Simulation summary

Task: estimate the r2SCAN+rVV10 result for a free-standing (111) film of 8 cation layers cut from polar orthorhombic (Pca21) ZrO2 (polar axis c, with 1 × (OH⁻ added on the positive face and H⁺ added on the negative face) per 46 Å² cell) (remark: not checked against measurements).
Answer: average cation–OH bond length for 2-fold coordinated OH on the negative polar surface 2.22 angstrom and ⟨q_Bader⟩ for OH coordinated by 2 cations on the negative polar face -0.72 e

Task: estimate the r2SCAN+rVV10 result for a free-standing Hf0.5Zr0.5O2 slab (parent phase: polar orthorhombic Pca21, orientation: (111), cation layers: 5) (polarization along c, Hf and Zr on alternating planes, (1×2) surface cell of 91 Å² with 1 OH⁻ bound to the positive side and 1 H⁺ to the negative side) (remark: not checked against measurements).
Answer: ⟨d(M–OH)⟩ for μ_2-OH on the P+ face 2.28 angstrom and average Bader charge of OH coordinated to 2 cations on the positively polarized surface -0.69 e

Task: estimate the r2SCAN+rVV10 result for a free-standing HfO2 slab (parent phase: polar orthorhombic Pca21, orientation: (010), cation layers: 6) (bulk P along [001], HF surface density of 1 per 26 Å² on each of the two faces) (remark: not checked against measurements).
Answer: average metal–OH bond length of surface μ_2-OH 2.09 angstrom and Bader group charge averaged over surface OH species with 2-fold cation coordination -0.64 e

Task: estimate the r2SCAN+rVV10 result for a freestanding (001) film of orthorhombic TiO2 (brookite, space group Pbca) with a thickness of 6 cation layers (indices for (a, b, c) = (9.2, 5.4, 5.1) Å, 7 H2O(ads) per 50 Å² on each side) (remark: not checked against measurements).
Answer: average metal–OH bond length of surface μ_2-OH 2.07 angstrom, Bader group charge averaged over surface OH species with 2-fold cation coordination -0.63 e, mean Bader charge on H2O at the surface with no bonds to cations 0.01 e, average metal–H2O bond length of surface μ_1-H2O 2.12 angstrom and mean net Bader charge of H2O attached to 1 cation at the surface 0.02 e